Simulation summary

| Crystal | Symmetry | Theory | Birefringence δ | Refraction index |
|---|---|---|---|---|
| PbBPO5 | P3121 | r2SCANh, of the electrons alone, at long wavelengths | 0.036 | 1.828 |